{"formula": "AgIn", "sg": "P-6m2, hexagonal", "case": "-2% biaxial strain in the (11-20) plane", "xc": "PBE", "remark": "doubtful", "E_strained − E_unstrained [meV per atom]": 3.390}
{"formula": "Sn2GeTe3", "sg": "P-3m1, trigonal", "case": "+2% biaxial strain in the (11-20) plane, other dimensions held", "xc": "PBE", "remark": "doubtful", "E_strained − E_unstrained [meV per atom]": 7.860}
{"formula": "rhombohedral Sb", "sg": "R-3m", "case": "-1% biaxial strain in the (0001) plane", "xc": "CHGNet 0.3.0 (machine-learned potential)", "E_strained − E_unstrained [meV per atom]": -0.499, "average in-plane stress (tensile positive) [GPa]": -0.301}
{"formula": "In2CoNiBi2", "sg": "R3m, rhombohedral", "case": "+0.75% uniaxial strain along [0001]", "xc": "PET-OMat-S (machine-learned potential)", "E_strained − E_unstrained [meV per atom]": 0.148, "uniaxial stress (tension positive) [GPa]": 0.290}
{"formula": "rhombohedral double perovskite Ba2BiTaO6", "case": "-1.5% biaxial strain in the (10-10) plane", "xc": "CHGNet 0.3.0 (machine-learned potential)", "E_strained − E_unstrained [meV per atom]": 2.020, "average in-plane stress (tensile positive) [GPa]": -1.789}
{"formula": "CaBe2CS", "sg": "P3m1, trigonal", "case": "+3.6% biaxial strain in the (0001) plane, other dimensions held", "xc": "SevenNet-l3i5 (machine-learned potential)", "E_strained − E_unstrained [meV per atom]": 23.87, "average in-plane stress (tensile positive) [GPa]": 7.414}
{"formula": "Ti2NbTa2C5", "sg": "R3m", "case": "-1% biaxial strain in the (0001) plane", "xc": "PET-MAD-S 1.6 (machine-learned potential)", "E_strained − E_unstrained [meV per atom]": 3.064, "average in-plane stress (tensile positive) [GPa]": -4.559}
{"formula": "CoAl2O4", "sg": "Fd-3m, cubic", "case": "+1.2% biaxial strain in the (001) plane", "xc": "PET-OMat-S (machine-learned potential)", "E_strained − E_unstrained [meV per atom]": 2.008, "average in-plane stress (tensile positive) [GPa]": 2.697}
{"formula": "ZrTi7Si8", "sg": "Pmmm", "case": "+2% uniaxial strain along [100]", "xc": "MACE-MPA-0 (machine-learned potential)", "E_strained − E_unstrained [meV per atom]": 0.771, "uniaxial stress (tension positive) [GPa]": 0.897}
{"formula": "B1 ZnO", "case": "-2% biaxial strain in the (110) plane", "xc": "rigid-ion Morse (force field)", "E_strained − E_unstrained [meV per atom]": 9.208, "average in-plane stress (tensile positive) [GPa]": -8.402}
{"formula": "MnFeIn4O8", "sg": "F-43m, cubic", "case": "+2% biaxial strain in the (001) plane", "xc": "MACE-MPA-0 (machine-learned potential)", "remark": "not the ground state", "E_strained − E_unstrained [meV per atom]": 5.603, "average in-plane stress (tensile positive) [GPa]": 3.193}
{"formula": "Pt3NiSi4", "sg": "P2_1/m, monoclinic", "case": "+2.4% shear strain between [100] and [010]", "xc": "PET-OMat-S (machine-learned potential)", "E_strained − E_unstrained [meV per atom]": 1.435, "σ_shear [GPa]": 1.323}
{"formula": "Li2NiW2O8", "sg": "P-1, triclinic", "case": "-1.5% biaxial strain in the (010) plane, other dimensions held", "xc": "MACE-MPA-0 (machine-learned potential)", "E_strained − E_unstrained [meV per atom]": 3.758, "average in-plane stress (tensile positive) [GPa]": -3.753}
{"formula": "MgZnSn4O10", "sg": "Amm2, orthorhombic", "case": "-2% biaxial strain in the (001) plane", "xc": "r²SCAN", "E_strained − E_unstrained [meV per atom]": 9.779, "average in-plane stress (tensile positive) [GPa]": -5.882}
{"formula": "spinel CdIn2O4", "case": "+2.4% biaxial strain in the (001) plane, other dimensions held", "xc": "SevenNet-l3i5 (machine-learned potential)", "E_strained − E_unstrained [meV per atom]": 13.96, "average in-plane stress (tensile positive) [GPa]": 6.087}
{"formula": "cubic perovskite KMnF3", "sg": "Pm-3m", "case": "+2% biaxial strain in the (001) plane", "xc": "PET-OMat-S (machine-learned potential)", "E_strained − E_unstrained [meV per atom]": 4.451, "average in-plane stress (tensile positive) [GPa]": 2.205}